Relaxed structures from a DFT study of COOH adsorbed on Rh(111) precovered with 1.9 (EtCp) per nm²

They can include metastable forms and reference structures, such as a clean host or a free molecule. Learned potentials proposed many of the starting structures, and made any amorphous part.

A slab (C22H28O2Rh100), relaxed in rev-vdW-DF2 with the first 50 atoms held:
152
Lattice="13.4753 0 0 -6.7377 11.67 0 0 0 25" pbc="T T F"
Rh 0 1.556 6
Rh 2.695 1.556 6
Rh 5.39 1.556 6
Rh 8.085 1.556 6
Rh 10.78 1.556 6
Rh -1.347 3.89 6
Rh 1.348 3.89 6
Rh 4.043 3.89 6
Rh 6.738 3.89 6
Rh 9.433 3.89 6
Rh -2.695 6.224 6
Rh 0 6.224 6
Rh 2.695 6.224 6
Rh 5.39 6.224 6
Rh 8.085 6.224 6
Rh -4.043 8.558 6
Rh -1.347 8.558 6
Rh 1.348 8.558 6
Rh 4.043 8.558 6
Rh 6.738 8.558 6
Rh -5.39 10.892 6
Rh -2.695 10.892 6
Rh 0 10.892 6
Rh 2.695 10.892 6
Rh 5.39 10.892 6
Rh 1.348 0.778 8.2
Rh 4.043 0.778 8.2
Rh 6.738 0.778 8.2
Rh 9.433 0.778 8.2
Rh 12.128 0.778 8.2
Rh 0 3.112 8.2
Rh 2.695 3.112 8.2
Rh 5.39 3.112 8.2
Rh 8.085 3.112 8.2
Rh 10.78 3.112 8.2
Rh -1.347 5.446 8.2
Rh 1.348 5.446 8.2
Rh 4.043 5.446 8.2
Rh 6.738 5.446 8.2
Rh 9.433 5.446 8.2
Rh -2.695 7.78 8.2
Rh 0 7.78 8.2
Rh 2.695 7.78 8.2
Rh 5.39 7.78 8.2
Rh 8.085 7.78 8.2
Rh -4.043 10.114 8.2
Rh -1.347 10.114 8.2
Rh 1.348 10.114 8.2
Rh 4.043 10.114 8.2
Rh 6.738 10.114 8.2
Rh 2.696 0.009 10.35
Rh 1.343 2.347 10.374
Rh 4.045 2.341 10.362
Rh 6.749 2.332 10.362
Rh 9.428 2.331 10.368
Rh 12.119 2.33 10.356
Rh -2.693 4.675 10.369
Rh 0.018 4.66 10.372
Rh 2.691 4.673 10.372
Rh 5.381 4.665 10.358
Rh 8.086 4.687 10.381
Rh -4.043 7 10.374
Rh -1.347 6.998 10.37
Rh 1.358 7.005 10.378
Rh 4.029 7.01 10.409
Rh 6.742 6.99 10.366
Rh -5.38 9.325 10.358
Rh -2.702 9.33 10.361
Rh 0 9.344 10.379
Rh 2.707 9.338 10.391
Rh 5.397 9.33 10.355
Rh -1.33 11.661 10.371
Rh 1.35 11.664 10.376
Rh 4.036 11.654 10.388
Rh 6.734 11.666 10.363
Rh -0.017 1.543 12.534
Rh 2.683 1.531 12.507
Rh 5.366 1.574 12.501
Rh 10.802 1.572 12.518
Rh -1.355 3.884 12.512
Rh 6.729 3.889 12.515
Rh 9.434 3.867 12.514
Rh -0.025 6.235 12.505
Rh 5.407 6.215 12.498
Rh 1.335 8.545 12.51
Rh 6.757 8.55 12.481
Rh -1.339 8.572 12.506
Rh -5.378 10.916 12.506
Rh -2.712 10.903 12.508
Rh 8.08 1.571 12.607
Rh 4.053 3.892 12.589
Rh -2.691 6.208 12.617
Rh 4.061 8.554 12.582
Rh 5.404 10.87 12.634
Rh 1.333 3.858 12.726
Rh 2.675 6.224 12.708
Rh -4.029 8.58 12.668
Rh -0.043 10.913 12.737
Rh 2.676 10.897 12.682
Rh 8.082 6.208 12.753
C 5.361 10.083 14.427
C 8.073 0.981 14.636
C 3.63 4.217 14.628
C -3.216 6.546 14.64
C 9.228 0.062 14.688
C 2.322 3.54 14.702
C 3.34 5.669 14.693
C 1.912 5.848 14.739
C 7.966 7.142 14.743
C -3.328 8.018 14.662
C -4.717 8.387 14.704
O 4.736 9.017 14.675
C 2.005 10.38 14.725
C 6.854 0.136 14.765
C 1.263 4.511 14.8
C 8.871 6.019 14.781
C 0.534 10.428 14.766
H 5.24 1.558 14.867
H 6.701 4.109 14.88
H -0.876 4.683 14.945
H -2.648 10.974 14.858
H 2.229 2.508 15.046
H -2.516 8.654 15.017
H 10.201 0.375 15.071
H -0.351 2.212 15.083
H 9.198 3.92 15.089
H 4.056 6.4 15.076
H 1.421 6.734 15.148
H 6.95 7.131 15.143
H -5.103 9.328 15.098
H 2.577 9.534 15.103
H 6.427 11.459 15.112
H 8.116 1.917 15.202
H 4.48 3.807 15.183
H -2.423 6.073 15.233
H -0.056 9.604 15.171
C 5.642 0.706 15.463
O 5.974 10.669 15.486
C -0.033 4.307 15.558
C 8.655 4.756 15.58
C 7.206 4.371 15.834
C -2.221 11.407 15.787
C -0.321 2.867 15.974
H 3.697 0.253 16.31
H 6.639 5.195 16.296
H 6.009 1.166 16.403
H -1.876 10.579 16.427
H -1.303 2.797 16.467
H 7.138 3.501 16.503
H 0.002 4.952 16.458
H 9.168 4.91 16.552
H 0.439 2.482 16.671

A slab (C22H28O2Rh100), relaxed in rev-vdW-DF2 with the first 50 atoms held:
152
Lattice="13.4753 0 0 -6.7377 11.67 0 0 0 25" pbc="T T F"
Rh 0 1.556 6
Rh 2.695 1.556 6
Rh 5.39 1.556 6
Rh 8.085 1.556 6
Rh 10.78 1.556 6
Rh -1.347 3.89 6
Rh 1.348 3.89 6
Rh 4.043 3.89 6
Rh 6.738 3.89 6
Rh 9.433 3.89 6
Rh -2.695 6.224 6
Rh 0 6.224 6
Rh 2.695 6.224 6
Rh 5.39 6.224 6
Rh 8.085 6.224 6
Rh -4.043 8.558 6
Rh -1.347 8.558 6
Rh 1.348 8.558 6
Rh 4.043 8.558 6
Rh 6.738 8.558 6
Rh -5.39 10.892 6
Rh -2.695 10.892 6
Rh 0 10.892 6
Rh 2.695 10.892 6
Rh 5.39 10.892 6
Rh 1.348 0.778 8.2
Rh 4.043 0.778 8.2
Rh 6.738 0.778 8.2
Rh 9.433 0.778 8.2
Rh 12.128 0.778 8.2
Rh 0 3.112 8.2
Rh 2.695 3.112 8.2
Rh 5.39 3.112 8.2
Rh 8.085 3.112 8.2
Rh 10.78 3.112 8.2
Rh -1.347 5.446 8.2
Rh 1.348 5.446 8.2
Rh 4.043 5.446 8.2
Rh 6.738 5.446 8.2
Rh 9.433 5.446 8.2
Rh -2.695 7.78 8.2
Rh 0 7.78 8.2
Rh 2.695 7.78 8.2
Rh 5.39 7.78 8.2
Rh 8.085 7.78 8.2
Rh -4.043 10.114 8.2
Rh -1.347 10.114 8.2
Rh 1.348 10.114 8.2
Rh 4.043 10.114 8.2
Rh 6.738 10.114 8.2
Rh 2.695 0.008 10.346
Rh 13.473 -0.001 10.363
Rh 4.044 2.342 10.365
Rh 6.748 2.331 10.364
Rh 9.427 2.33 10.371
Rh 12.118 2.329 10.357
Rh 1.342 2.355 10.379
Rh -2.695 4.674 10.371
Rh 0.009 4.663 10.367
Rh 2.691 4.673 10.375
Rh 5.381 4.665 10.36
Rh 8.085 4.686 10.383
Rh -4.042 6.999 10.375
Rh -1.347 6.995 10.372
Rh 1.358 7.005 10.377
Rh 4.034 7.013 10.4
Rh 6.742 6.989 10.366
Rh -5.379 9.324 10.357
Rh -2.702 9.33 10.361
Rh -0.001 9.341 10.374
Rh 2.708 9.339 10.391
Rh 5.399 9.333 10.354
Rh -1.331 11.659 10.37
Rh 1.35 11.666 10.374
Rh 4.036 11.656 10.388
Rh -0.018 1.547 12.534
Rh 2.686 1.531 12.503
Rh 5.365 1.576 12.501
Rh 10.803 1.572 12.522
Rh -1.355 3.877 12.52
Rh 6.724 3.886 12.518
Rh 9.431 3.864 12.516
Rh -0.028 6.226 12.508
Rh 5.406 6.214 12.497
Rh 1.334 8.547 12.505
Rh -1.34 8.568 12.503
Rh 6.759 8.551 12.48
Rh -5.374 10.916 12.505
Rh -2.712 10.902 12.506
Rh 8.071 1.568 12.617
Rh 4.037 3.877 12.613
Rh -2.695 6.204 12.617
Rh 4.066 8.56 12.577
Rh 5.405 10.874 12.633
Rh 1.332 3.869 12.734
Rh 2.694 6.236 12.679
Rh -4.026 8.581 12.673
Rh -0.041 10.905 12.713
Rh 2.679 10.902 12.683
Rh 8.079 6.209 12.753
C 5.367 10.085 14.425
C 8.012 0.954 14.646
C 3.515 4.204 14.643
C -3.218 6.534 14.642
C 6.824 0.062 14.738
C 9.199 0.075 14.696
C 1.211 4.759 14.739
C 3.379 5.677 14.677
C 1.981 6.017 14.713
C 7.967 7.146 14.743
C -3.321 8.008 14.67
C -4.708 8.385 14.709
O 4.754 9.013 14.674
C 0.557 10.37 14.731
C 2.027 10.375 14.718
C 2.135 3.653 14.755
C 8.863 6.016 14.781
H 6.647 4.159 14.875
H 5.242 1.488 15.043
H 4.173 6.339 15.032
H -2.506 8.644 15.024
H 10.162 0.42 15.077
H 2.505 1.555 15.072
H 9.149 3.909 15.078
H 0.198 4.704 15.146
H 1.581 6.955 15.103
H 6.951 7.142 15.142
H -5.088 9.329 15.103
H -0.016 9.528 15.13
H 2.626 9.55 15.101
H 6.416 11.476 15.102
H 8.016 1.891 15.212
H 4.32 3.731 15.219
H -2.421 6.044 15.218
H -1.994 11.47 15.21
H 0.823 2.054 15.304
C 5.565 0.502 15.439
C 1.867 2.362 15.487
O 5.977 10.68 15.481
C 8.624 4.753 15.573
C 7.167 4.395 15.828
H 6.621 5.222 16.308
H 7.084 3.516 16.484
H 9.139 4.891 16.546
C 5.77 0.591 16.96
C 2.118 2.506 16.996
H 6.573 1.297 17.216
H 3.155 2.809 17.201
H 1.453 3.268 17.431
H -0.692 11.278 17.373
H 4.849 0.925 17.459
H 1.931 1.554 17.514

A slab (C22H28O2Rh100), relaxed in rev-vdW-DF2 with the first 50 atoms held:
152
Lattice="13.4753 0 0 -6.7377 11.67 0 0 0 25" pbc="T T F"
Rh 0 1.556 6
Rh 2.695 1.556 6
Rh 5.39 1.556 6
Rh 8.085 1.556 6
Rh 10.78 1.556 6
Rh -1.347 3.89 6
Rh 1.348 3.89 6
Rh 4.043 3.89 6
Rh 6.738 3.89 6
Rh 9.433 3.89 6
Rh -2.695 6.224 6
Rh 0 6.224 6
Rh 2.695 6.224 6
Rh 5.39 6.224 6
Rh 8.085 6.224 6
Rh -4.043 8.558 6
Rh -1.347 8.558 6
Rh 1.348 8.558 6
Rh 4.043 8.558 6
Rh 6.738 8.558 6
Rh -5.39 10.892 6
Rh -2.695 10.892 6
Rh 0 10.892 6
Rh 2.695 10.892 6
Rh 5.39 10.892 6
Rh 1.348 0.778 8.2
Rh 4.043 0.778 8.2
Rh 6.738 0.778 8.2
Rh 9.433 0.778 8.2
Rh 12.128 0.778 8.2
Rh 0 3.112 8.2
Rh 2.695 3.112 8.2
Rh 5.39 3.112 8.2
Rh 8.085 3.112 8.2
Rh 10.78 3.112 8.2
Rh -1.347 5.446 8.2
Rh 1.348 5.446 8.2
Rh 4.043 5.446 8.2
Rh 6.738 5.446 8.2
Rh 9.433 5.446 8.2
Rh -2.695 7.78 8.2
Rh 0 7.78 8.2
Rh 2.695 7.78 8.2
Rh 5.39 7.78 8.2
Rh 8.085 7.78 8.2
Rh -4.043 10.114 8.2
Rh -1.347 10.114 8.2
Rh 1.348 10.114 8.2
Rh 4.043 10.114 8.2
Rh 6.738 10.114 8.2
Rh -0.002 0.022 10.379
Rh 2.696 0.012 10.361
Rh 8.08 0 10.372
Rh 10.769 -0.001 10.356
Rh 1.345 2.339 10.379
Rh 4.039 2.332 10.376
Rh 6.754 2.327 10.377
Rh 9.423 2.337 10.377
Rh 12.131 2.325 10.371
Rh -2.685 4.684 10.386
Rh 0.012 4.66 10.362
Rh 2.684 4.668 10.384
Rh 5.386 4.662 10.354
Rh 8.091 4.678 10.359
Rh -4.038 7.003 10.373
Rh -1.35 6.998 10.374
Rh 1.347 6.998 10.355
Rh 4.042 7.004 10.356
Rh 6.749 7 10.357
Rh -5.374 9.341 10.369
Rh -2.702 9.332 10.371
Rh 0.006 9.342 10.424
Rh 2.683 9.341 10.38
Rh 5.395 9.335 10.352
Rh -1.339 11.665 10.367
Rh 5.365 1.571 12.512
Rh 10.79 1.557 12.504
Rh -1.357 3.892 12.502
Rh 4.069 3.919 12.51
Rh 6.734 3.909 12.514
Rh 9.428 3.879 12.504
Rh -0.017 6.207 12.498
Rh 5.404 6.223 12.521
Rh -1.352 8.564 12.514
Rh 4.078 8.576 12.51
Rh 6.712 8.566 12.501
Rh -5.396 10.881 12.504
Rh -2.708 10.903 12.508
Rh 5.372 10.883 12.513
Rh 2.695 1.542 12.609
Rh 2.71 6.249 12.624
Rh 8.076 6.213 12.615
Rh 1.324 8.522 12.578
Rh 2.686 10.882 12.595
Rh -0.016 1.534 12.749
Rh 8.091 1.581 12.717
Rh 1.356 3.895 12.69
Rh -2.696 6.216 12.731
Rh -4.06 8.577 12.69
Rh -0.024 10.9 12.705
C 2.571 6.977 14.437
C 2.17 1.82 14.639
C 8.611 6.506 14.646
C 2.145 11.114 14.632
C 6.622 0.15 14.746
C 8.833 0.916 14.692
C 2.038 3.29 14.684
C 0.645 3.639 14.73
C -2.573 7.108 14.74
O 1.751 7.885 14.71
C 8.717 7.978 14.686
C -3.369 8.351 14.723
C 0.734 10.666 14.708
C 0.791 1.273 14.772
C 7.462 1.369 14.791
C -0.129 2.382 14.762
C 10.001 5.983 14.755
H 5.322 11.117 14.826
H -5.622 10.833 14.943
H 4.955 2.659 15.029
H 7.333 3.52 14.955
H 9.715 3.869 15.013
H 3.986 5.916 15.042
H 7.898 8.604 15.047
H 5.599 0.134 15.124
H 9.679 1.504 15.059
H 2.834 3.932 15.059
H 0.262 4.578 15.133
H -1.557 7.075 15.143
H -2.988 9.293 15.122
H 0.459 9.692 15.107
H 2.973 1.338 15.211
H -1.141 2.336 15.168
H 7.806 6.015 15.208
H 2.917 10.561 15.178
H -2.114 4.433 15.315
C 7.062 2.625 15.55
C 10.302 4.692 15.47
O 3.321 6.508 15.464
C -6.147 11.637 15.503
C 5.889 11.226 15.775
C 5.589 2.711 15.933
H 5.845 10.258 16.295
H 12.1 0.301 16.392
H 5.379 3.668 16.436
H 1.135 0.055 16.465
H 7.683 2.675 16.465
H 5.292 1.901 16.616
C 9.995 4.78 16.972
H 8.933 5.003 17.152
H -2.884 5.575 17.446
H 10.233 3.83 17.474

A slab (C22H28O2Rh100), relaxed in rev-vdW-DF2 with the first 50 atoms held:
152
Lattice="13.4753 0 0 -6.7377 11.67 0 0 0 25" pbc="T T F"
Rh 0 1.556 6
Rh 2.695 1.556 6
Rh 5.39 1.556 6
Rh 8.085 1.556 6
Rh 10.78 1.556 6
Rh -1.347 3.89 6
Rh 1.348 3.89 6
Rh 4.043 3.89 6
Rh 6.738 3.89 6
Rh 9.433 3.89 6
Rh -2.695 6.224 6
Rh 0 6.224 6
Rh 2.695 6.224 6
Rh 5.39 6.224 6
Rh 8.085 6.224 6
Rh -4.043 8.558 6
Rh -1.347 8.558 6
Rh 1.348 8.558 6
Rh 4.043 8.558 6
Rh 6.738 8.558 6
Rh -5.39 10.892 6
Rh -2.695 10.892 6
Rh 0 10.892 6
Rh 2.695 10.892 6
Rh 5.39 10.892 6
Rh 1.348 0.778 8.2
Rh 4.043 0.778 8.2
Rh 6.738 0.778 8.2
Rh 9.433 0.778 8.2
Rh 12.128 0.778 8.2
Rh 0 3.112 8.2
Rh 2.695 3.112 8.2
Rh 5.39 3.112 8.2
Rh 8.085 3.112 8.2
Rh 10.78 3.112 8.2
Rh -1.347 5.446 8.2
Rh 1.348 5.446 8.2
Rh 4.043 5.446 8.2
Rh 6.738 5.446 8.2
Rh 9.433 5.446 8.2
Rh -2.695 7.78 8.2
Rh 0 7.78 8.2
Rh 2.695 7.78 8.2
Rh 5.39 7.78 8.2
Rh 8.085 7.78 8.2
Rh -4.043 10.114 8.2
Rh -1.347 10.114 8.2
Rh 1.348 10.114 8.2
Rh 4.043 10.114 8.2
Rh 6.738 10.114 8.2
Rh 2.694 0.009 10.347
Rh 4.044 2.343 10.364
Rh 6.748 2.331 10.364
Rh 9.427 2.33 10.37
Rh 12.118 2.329 10.357
Rh 1.343 2.356 10.383
Rh -2.694 4.674 10.371
Rh 0.011 4.662 10.369
Rh 2.691 4.672 10.376
Rh 5.382 4.665 10.358
Rh 8.086 4.686 10.383
Rh -4.042 6.999 10.375
Rh -1.347 6.995 10.371
Rh 1.358 7.005 10.376
Rh 4.035 7.012 10.396
Rh 6.743 6.989 10.366
Rh -5.379 9.325 10.357
Rh -2.702 9.33 10.36
Rh -0.001 9.341 10.373
Rh 2.708 9.339 10.389
Rh 5.399 9.333 10.353
Rh -1.332 11.659 10.37
Rh 1.35 11.666 10.374
Rh 4.037 11.655 10.389
Rh 6.735 11.669 10.365
Rh -0.02 1.547 12.536
Rh 2.684 1.533 12.508
Rh 5.365 1.577 12.5
Rh 10.801 1.572 12.522
Rh -1.352 3.878 12.521
Rh 6.726 3.887 12.518
Rh 9.433 3.864 12.516
Rh -0.027 6.226 12.508
Rh 5.408 6.214 12.495
Rh 1.332 8.547 12.503
Rh -1.34 8.568 12.502
Rh 6.76 8.552 12.479
Rh -5.375 10.915 12.506
Rh -2.712 10.902 12.506
Rh 8.072 1.568 12.616
Rh 4.04 3.879 12.606
Rh -2.693 6.204 12.616
Rh 4.062 8.558 12.568
Rh 5.403 10.869 12.642
Rh 2.691 6.236 12.67
Rh -4.026 8.582 12.673
Rh -0.042 10.906 12.711
Rh 2.677 10.901 12.684
Rh 1.336 3.868 12.765
Rh 8.081 6.21 12.754
C 5.346 10.051 14.423
C 8.016 0.955 14.645
C 3.559 4.238 14.635
C -3.212 6.538 14.641
O 4.725 8.976 14.648
C 6.822 0.07 14.736
C 9.197 0.069 14.697
C 3.405 5.709 14.66
C 2.004 6.03 14.71
C 7.972 7.147 14.744
C -3.317 8.012 14.669
C -4.705 8.387 14.709
C 0.545 10.376 14.732
C 2.016 10.372 14.719
C 2.189 3.669 14.787
C 1.25 4.762 14.765
C 8.871 6.018 14.781
H 6.661 4.157 14.875
H 2.459 1.538 14.971
H 5.249 1.51 15.018
H 4.194 6.383 15.005
H -2.503 8.649 15.022
H 10.161 0.406 15.081
H -0.053 1.912 15.052
H 9.162 3.911 15.08
H 1.595 6.966 15.096
H 6.957 7.141 15.145
H -5.086 9.33 15.102
H -0.033 9.538 15.13
H 2.609 9.542 15.102
H 8.025 1.892 15.211
H 4.372 3.782 15.213
H 0.241 4.711 15.177
H -2.414 6.049 15.215
H 6.379 11.428 15.161
H -2.003 11.498 15.188
C 5.559 0.524 15.423
C 2.015 2.377 15.55
O 5.94 10.617 15.5
C 8.636 4.755 15.574
C 7.179 4.395 15.829
C 0.588 2.033 15.949
H 6.631 5.222 16.306
H 0.566 1.103 16.539
H 2.637 2.463 16.464
H 7.097 3.518 16.487
H 9.151 4.895 16.546
H 0.134 2.822 16.567
C 5.746 0.621 16.945
H 6.563 1.31 17.206
H 4.826 0.985 17.426
H -0.749 11.306 17.372
